Crystal	Case	Functional	Shortest La-N separation between the reactant's central atom and its leaving ligand [angstrom]	Longest lanthanum-nitrogen distance to the departing ligand in the reactant [angstrom]	Total Wiberg-Mayer bond order to the dissociating ligand	Q_Bader(L), L = leaving ligand, reactant geometry [e]	De to unrelaxed fragments [kJ/mol]
gas-phase reaction La(iPr-amd)3 → La(iPr-amd)2 + iPr-amd	iPr-amd: N,N'-diisopropylacetamidinato	PBE0-D3(BJ)	2.516	2.527	0.91	-0.73	507